According to GGA-PBE, LiMnS₂ (R-3m) (remark: not the ground state) has a total magnetic moment per atom of 1.00 μB per atom.